Calculated properties

## fluorinated monoclinic HfO<sub>2</sub>(-111) surface (18.3 F/nm²), C atom (bonded to O and 2 C; one of 2 alike) of intact adsorbed hexafluoroacetylacetone (enol), θ = 0.76 nm⁻²
PBEsol ΔSCF on r2SCAN+rVV10 geometries results
remark: not checked against measurements; the surface is metastable, as it has a lower form; a bond of the surface opens
core-level C 1s binding-energy shift (relative to C bonded to O and 2 C in gaseous Hhfac, a mean over 2 such atoms): -0.05 eV

## gas-phase dissociative electron attachment e⁻ + V(vinyl)4 → V(vinyl)3 + C2H3⁻
B2GP-PLYP-D3(BJ)//ωB97X-D3(BJ) results
remark: not checked against measurements
minimum energy thermochemically required for the reaction at 0 K: 1.87 eV

## zinc-blende ZnSe, K<sub>i</sub> center
DD-RSH-CAM results
nearest-neighbour K–Zn distance, charge state +1: 2.73 angstrom

## reaction AlH(dmap)* → AlH* + dmap* on Al/Cu-terminated η2-CuAl(001) (axes b < c < a), dmap: 1-dimethylamino-2-propoxide
rev-vdW-DF2 results
remark: this method puts whole depositions too far uphill
reaction energy with each species adsorbed separately: 0.38 eV

## cubic yttrium oxide, Sn<sub>Y</sub> center, charge -2, spin 1/2, on the Y site with 6 O at a mean 2.28 Å, about C3 symmetry, nucleus: Y with 6 O at 2.25 to 2.32 Å, 5.9 Å from the atom with the most spin, mean of 3 alike
HSE results
remark: this charge is never the stable one; the isotropic part lacks core polarization
smallest-magnitude principal value of the ⁸⁹Y hyperfine tensor: -0.60 MHz
yttrium-89 principal hyperfine coupling of intermediate magnitude: -0.62 MHz
largest-magnitude principal component of A(⁸⁹Y): -0.90 MHz

## A-lanthanum oxide, Al<sub>La</sub>–Y<sub>La</sub> pair, charge state -1, total spin 1/2, point group approx. Cs
r2SCAN on HSE06 geometries results
net spin magnetization summed over all Al sites: 0.00 electrons
net spin magnetization summed over all La sites: 0.45 electrons
net spin magnetization summed over all O sites: 0.44 electrons
net spin magnetization summed over all Y sites: 0.10 electrons

## sapphire (alumina), Hg<sub>Al</sub> center, overall spin moment 0 μB when the defect charge is -1, 1 μB when it is -2
HSE results
remark: such barriers missed their lab check, and real ones can be far lower
classical electron-capture energy barrier from the crossing of the configuration-coordinate curves, initial charge -1: 0.06 eV
Marcus barrier height for electron trapping at the defect with charge -1: 0.06 eV

## an intermediate of the gas-phase silylation Pt(acac)2 + SiHCl3 → Pt(SiCl3)(acac) + Hacac, singlet, whose only reacting bonds are the old Pt-O and the new Pt-Si; Hacac: acetylacetone (enol), acac: acetylacetonate
ωB97X-D3(BJ) results
d(H–O) for the bond formed by the reaction: 2.48 angstrom
H-O Mayer bond order (bond formed by the reaction): 0.00

## In-Ga-Zn oxide (amorphous, 4:1:1 metal atomic ratio), O atom (bonded to 4 In; 2.59 Å from the defect) at an O vacancy (charge +2; the missing O was bonded to 3 In and 2 Zn; nearest metals In at 2.3 Å, Zn at 2.5 Å, In at 2.5 Å, Zn at 2.5 Å and In at 2.6 Å)
r²SCAN results
remark: such values missed their lab check; a learned potential made the glass; includes a lasting rearrangement of the glass
¹⁷O QCC (C_Q): 3.73 MHz
quadrupolar asymmetry parameter η<sub>Q</sub>: 0.23

## bixbyite In2O3 in Ia-3, Zn on In's site next to interstitial F, charge -1, spin 1/2, on the In site with 6 O at a mean 2.18 Å, about C1 symmetry, nucleus: F with 2 In at 2.13 to 2.15 Å and 1 O at 2.34 Å, part of the defect, 2.34 Å from the atom with the most spin
HSE results
net unpaired spin inside the atomic Voronoi polyhedron: 0.049 electrons
atomic s spin population ρ<sub>s</sub> (PAW sphere): 0.001 electrons
p-orbital spin population in the atom's PAW sphere: 0.047 electrons

## extra Au atom in fluorosilicate glass (SiOF) with 7% F, for q = 0, averaged over cells with only the lowest-energy site of each counted
r²SCAN results
remark: the glass is a bond-switching model
Bader partial charge of gold: 0.03 e
total spin moment of the cell: 1 μB

## a-Ga-Zn-O (cation ratio Ga:Zn = 1:1), O atom (neighbours Zn at 1.86 Å (which has 3 O), Ga at 1.87 Å (4 O), Zn at 1.92 Å (4 O)), pristine structure from quench run 5, 1 eV line broadening, absolute energy scale set by the measured peak of ZnO
r2SCAN with a full core hole results
remark: such values missed their lab check; a learned potential made the glass
leading-edge position of the O K-edge XAS at σ<sub>abs</sub> = 0.25 Mb: 531.99 eV
center of gravity of the O K-edge absorption from 528 to 548 eV: 538.99 eV
photon energy of the 1st of 4 absorption maxima at the oxygen K edge: 533.8 eV
O K-edge absorption peak energy (2nd of 4 peaks): 538.2 eV
oxygen K-edge NEXAFS peak position (3rd peak out of 4): 541.5 eV
4th peak energy in O K-XANES (of 4 peaks): 545.6 eV

## CaAg2 in Imma
RPBE + Boltzmann transport results
remark: the same calculation in r2SCAN missed its lab check
phonon-limited electrical resistivity along a at 673 K: 14.4 μΩ·cm
b-axis phonon-limited resistivity at 673 K: 26.8 μΩ·cm
ρ<sub>c</sub>(673 K), phonon-limited: 19.9 μΩ·cm
ρ<sub>ph</sub>,avg at 673 K (average over directions): 19.1 μΩ·cm

## α-cristobalite SiO2(101) with 4.9 single silanols per nm², surface O atom (bonded to Si, and to Sb of the adsorbate; 0.3 Å below the adsorbate-free surface's top heavy atom) beside the adsorbed product of the step O-Sb(OEt)2* + H → O-Sb(OEt)* + EtOH (earlier: Sb(OEt)3 binds at O-H and loses OEt as EtOH), coverage 0.61 per nm²
r2SCAN+rVV10 results
remark: the product may have lower forms
O-Si bond distance: 1.61 angstrom
r(O_surf–Sb_ads): 1.98 angstrom

## freestanding anatase (I41/amd) TiO<sub>2</sub> (101) slab with 6 cation layers, 2×1 supercell, non-passivated, 2 Y_Ti and 1 V_O in each 39 Å² cell, dopants placed in the interior (middle) layers
LDA on r2SCAN+rVV10 geometries results
remark: not checked against measurements
solution energy (taking up bixbyite Y2O3 and giving off rutile TiO2): 1.152 eV per Y
magnitude of the doping-induced change in the vacuum-level step: 0.16 eV

## regular Ga-O bond near the interface of Al<sub>2</sub>O<sub>3</sub> on Al<sub>0.25</sub>Ga<sub>0.75</sub>N(0001), 0.1 Å into the amorphous Al2O3 from interface 1, the Ga face, (0001), of Al0.25Ga0.75N against Al2O3, total charge 0, reaction: Ga-O + H2 → Ga-H + H-O
r²SCAN results
remark: one path at one site in one model; only H's modes are counted; not checked against measurements
vibrational zero-point term in the forward activation barrier for ¹H: 0.008 eV
ZPE correction to the forward barrier (D): 0.006 eV
zero-point energy correction to the reverse barrier for hydrogen: -0.013 eV
zero-point vibrational energy correction to the reverse activation barrier, deuterium isotope: -0.009 eV
ZPE correction to the reaction energy (H): 0.021 eV
reaction ZPE change, products minus reactants, with D: 0.015 eV

## perovskite BaZrO<sub>3</sub> with 1 La and 1 K for Ba per 8 formula units, lowest-energy arrangement among those sampled, no residual stress, space group P-4m2, pseudocubic axes a ≤ b ≤ c, single domain, 0 K, constant-strain conditions
LDA results
remark: not checked against measurements
ε<sub>r</sub> along b between E = −1 and +1 MV/cm: 44.3
electric-field-induced polarisation in the b direction under 1 MV/cm: 3.84 μC/cm2
stored energy density ∫E dP from 0 to 1 MV/cm along b: 1.93 J/cm³

## GaN (wurtzite), Zn content 16.7% and Zr content 16.7% of cation sites, (0001) film, -2% biaxial strain, one Ga<sub>32</sub>Zn<sub>8</sub>Zr<sub>8</sub>N<sub>48</sub> SQS, lowest-barrier unconstrained switching path found, 48 f.u.
GGA-PBEsol results
remark: not checked against measurements
activation barrier for ferroelectric switching: 97.0 meV per formula unit

## clean rutile-SnO<sub>2</sub>(110) slab, surface Sn atom (bonded to 5 O, and to F of the adsorbate; 1.5 Å below the adsorbate-free surface's top heavy atom) beside reacted MoF6 (split into F5Mo (on O and Sn) and F (on Sn)), θ = 0.78 nm⁻²
r2SCAN on r2SCAN+rVV10 geometries results
remark: other products may be lower; less sure, as electrons probably drifted into a level that the hole pulls down
atoms-in-molecules (AIM) charge on Sn with the core vacancy present and its charge counted: 2.88 e

## reaction chd* → cyclo[CH2CHCHCHCHCH]* + H* on Ru(0001) precovered with 1.3 dmbd per nm², 1.59 nm² cell, chd: 1,3-cyclohexadiene, dmbd: 2,3-dimethylbutadiene
rev-vdW-DF2 results
remark: this method missed its lab check on clean surfaces' barriers; any barrier to entering the layer is left out
transition-state energy relative to the gas-phase reactant: -2.13 eV

## clean InAs(110) surface, C atom (in C6H14N; bonded to 3 H and C; one of 4 alike) of the adsorbed product of the step SiH3(NiPr2) → SiH3* + NiPr2*, θ = 0.64 nm⁻²
HSE06 ΔSCF on r2SCAN+rVV10 geometries results
remark: its lab check passed, but had no case like this; the product may have lower forms
C 1s BE (vs. E<sub>vac</sub> of the adsorbate-free surface, one-point calibration to experiment): 288.76 eV

## nickel monoaluminide in Pm-3m, #221, manganese–oxygen pair, where manganese replaces aluminum and oxygen is displaced from the center of a vacant nickel site,, CsCl-type structure, 108-site supercell, pair separation 4.52 Å, lattice-site separation 4.75 Å, no shared host neighbors, O coordinated by 4 Al and 1 Ni
r²SCAN results
remark: not checked against measurements; may include binding to the vacancy beside O
E<sub>b</sub> (positive if bound): 0.001 eV

## otherwise H-terminated Ge(110), reaction Ga(CH3)2* + H* → GaCH3* + CH4(g) (elimination from an adsorbed fragment; the group's CH3 leaves with the other site's H) at two bonded surface atoms (Ge-Ga(CH3)2 and Ge-H), 1.36 nm² slab cell
transition-state theory on r2SCAN+rVV10 results
remark: not checked against measurements
log10 of the rate coefficient for crossing the barrier, in s⁻¹, at 300 °C: -2.4
log10 of the rate coefficient for crossing the barrier, in s⁻¹, at 400 °C: -0.1
log10 of the rate coefficient for crossing the barrier, in s⁻¹, at 500 °C: 1.6

## bare Cu(111), reaction Me* → CH2* + H* (ligand's decomposition on a metal; following CH4 → Me* + H), 0.88 nm² cell
r2SCAN+rVV10 results
activation barrier: 1.36 eV
energy barrier of the reverse step: 0.57 eV

## reaction (CH3)2NNH2* → N(CH3)2* + NH2* on Rh(111) precovered with 1.3 hfac per nm², 1.57 nm² cell, hfac: hexafluoroacetylacetonate
harmonic transition-state theory on rev-vdW-DF2 results
remark: this method missed its lab check on clean surfaces' barriers; may be too fast, as any rise to the separated fragments isn't counted
200 °C forward rate constant, log10(k/s⁻¹): 8.7
300 °C forward rate constant, log10(k/s⁻¹): 9.7
400 °C forward rate constant, log10(k/s⁻¹): 10.4

## amorphous Ga-Zn oxide (Ga:Zn = 5:1), Ga atom (neighbours O at 1.84, 1.89 and 1.92 Å; H at 1.52 Å; nearest metal Zn at 2.87 Å; 1.52 Å from the defect) at an O vacancy holding two H (charge 0; as two H on metals; the missing O was bonded to 3 Ga; nearest metals Ga at 1.9 Å, Ga at 2.1 Å, Ga at 2.6 Å, Ga at 3.0 Å and Ga at 3.4 Å)
HSE06 ΔSCF on r2SCAN geometries results
remark: not checked against measurements; a learned potential made the glass
Ga 2p core-level binding energy shift relative to the Ga average in the defect-free film: -0.24 eV

## dysprosium oxide in Ia-3, #206, Dy-site vanadium, substitutional on Wyckoff letter d (multiplicity 24), surrounded by 6 oxygen atoms averaging 2.28 Å away
HSE results
nearest-neighbour V–O distance, charge state +2: 1.75 angstrom
magnitude of the V displacement from its lattice site for defect charge +2: 0.22 angstrom
nearest-neighbour V–O distance, charge state +1: 1.86 angstrom
magnitude of the V displacement from its lattice site for defect charge +1: 0.06 angstrom
nearest-neighbour V–O distance, charge state 0: 2.05 angstrom
magnitude of the V displacement from its lattice site for defect charge 0: 0.02 angstrom

## B on C's site with added H near the interface of SiO2 on 4H-SiC(11-20), 2.2 Å into the 4H-SiC from interface 1
HSE results
remark: one site in one model; the passivant doesn't stay bonded at the defect
net magnetic moment (spin only) in charge state -2: 0.00 μB

## amorphous Si<sub>3</sub>N<sub>4</sub> at surface coverages of 4.3 nm⁻² for NH<sub>2</sub> and 4.3 nm⁻² for NH, band of the symmetric N-H stretch of weakly hydrogen-bonded NH2 bonded to Si (one mode per cell) at the reacting site after the step N-H* + Hf(NMe2)4 → N-Hf(NMe2)3* + HNMe2, lateral cell size 1.2 nm²
r2SCAN+rVV10 results
remark: not checked against measurements; one small patch, and a learned potential made the glass; the product may have lower forms
infrared intensity per cell for polarization perpendicular to the surface: 1.4 km/mol

## heavily carbon-doped GaSb (F-43m, 1.1×10²¹ dopant atoms/cm³ on 6.25% of the antimony sites), periodically arranged neutral impurities, cell dimensions from r2SCAN+rVV10 for the undoped crystal, no spin-orbit interaction
TASK on r2SCAN geometries results
remark: not checked against measurements
energy shift on doping of the lowest component of the split conduction band minimum: -0.479 eV
spectral weight of the lowest level of the split conduction band edge: 80 %
change in energy on doping of the second-lowest level arising from the conduction band edge splitting: 1.546 eV
spectral weight carried by the second-lowest level arising from the conduction-band-edge splitting: 11 %

## one additional C atom incorporated in an amorphous Ta<sub>50</sub>C<sub>25</sub>N<sub>25</sub> matrix, in one cell, at the highest saddle of the easiest endless path, with nearby atoms N 1.92, Ta 2.10, Ta 2.16, Ta 2.18, Ta 2.33 Å away
r²SCAN results
remark: a learned potential made the glass
C net atomic charge (Bader partitioning): -1.07 e
approximate partial atomic volume of carbon: 2.6 Å3
maximum host-atom displacement (Ta atom): 1.03 angstrom

## surface reaction SiH<sub>2</sub>I<sub>2</sub>_ad → SiHI<sub>2</sub>_ad + H_ad on Si-terminated TaSi<sub>2</sub>(10-12) in the presence of 6.5 coadsorbed I per nm², simulation cell of 1.53 nm² in the surface plane
harmonic transition-state theory on RPBE//rev-vdW-DF2 results
remark: the surface itself rearranges; the layer rearranges into a higher form than its reference, and a lower one may exist; the barrier may be far too high, as the path may not begin at the reactant's lowest pose; the search may have missed a lower arrangement of the layer; a lower path, on which other bonds change too, may exist
log10 of the backward rate constant in site⁻¹ s⁻¹ at 300 °C and unit coverages: -0.7